Zn(C2H5) on Cu(111) | rev-vdW-DF2 | shortest bond from adsorbate Zn to surface Cu 2.51 Å | Zn-C bond length within the adsorbate 1.98 Å | C-H bond length within the adsorbate 1.10 Å | C-C bond length within the adsorbate 1.53 Å